Crystal	Space group	System	Theory	Remark	Result
As6In7P	R3m	+1% uniaxial strain along [11-20]	r²SCAN	-	lattice constant a 4.299 Å; lattice constant c 73.56 Å; density 5.398 g/cm³; mean distance to the nearest neighbour 2.626 Å; shortest distance from In to its first shell of neighbours 2.565 Å; longest distance from In to its first shell of neighbours 2.646 Å
F5K2MoO	I4mm	-	optB88-vdW	doubtful	electron effective mass 7.09 m_e
CaMg2P2	P-3m1	-1.2% uniaxial strain along [0001]	PBEsol	-	volume 21.0 Å³/atom
Cu8In2NiPd	Immm	-	HSEsol	-	density of states within about 0.4 eV of the Fermi level 0.280 states/eV per atom
In5GaAs3PSb2	P1	-1.2% biaxial strain in the (010) plane	HSE06	-	calculated smallest direct gap 0.358 eV
S3Se3Sn2Zr	P3m1	+0.5% biaxial strain in the (0001) plane	r2SCAN+D3(BJ)	-	calculated smallest direct gap 1.228 eV
Li2Nb5O16Ta	P1	-	r²SCAN	-	static dielectric constant 30.1
CuSnZr	P6_3mc	-	PBEsol	-	formation energy -0.45 eV/atom
CaCs2H4	I4/mmm	-	PET-MAD-S 1.6+D3(BJ) (machine-learned potential)	-	formation energy -0.46 eV/atom
Al5P4Sb	I-4m2	-	N12	without LO-TO splitting	highest zone-center phonon 464 cm-1
Ni3ZnC	Pm-3m	-	optB88-vdW	-	volume 10.7 Å³/atom
Al3As2P	Imm2	+1.5% biaxial strain in the (001) plane	HSE06	-	calculated band gap 2.00 eV